DFT results

HSE06 hybrid DFT run on In2Ga3P4As [Cm], -1% uniaxial strain parallel to [100] finished: longest distance from Ga to its first shell of neighbours = 2.444 Å, mean transverse strain = 0.212 %
TM run on SbGaCl6 [C2] finished: median energy of the optical transitions = 6.335 eV
rev-vdW-DF2 run on Ca2Ag2STeF2 [P4mm] finished: elastic constant C33 = 83.29 GPa, elastic constant C44 = 28.83 GPa, Poisson's ratio (Hill average) = 0.304, longitudinal speed of sound in a polycrystal = 4.325 km/s, transverse speed of sound in a polycrystal = 2.294 km/s, elastic Debye temperature = 287.4 K
mBEEF run on CaSnS2 [Fd-3m] finished: electron effective mass = 0.39 m_e
GGA-PBEsol run on Zr5Mn3 [P4/mmm] finished: density of states within about 0.2 eV of the Fermi level = 1.253 states/eV per atom
GGA-PBEsol run on Pb2STe [P4/mmm] finished: volume = 29.9 Å³/atom
r2SCAN meta-GGA run on NiCo6Ag [P4/mmm], under 3 GPa pressure finished: magnetic moment = 1.52 μB/atom
HSE06 hybrid DFT run on In3Al2P3As2 [R3m] finished: calculated smallest direct gap = 1.528 eV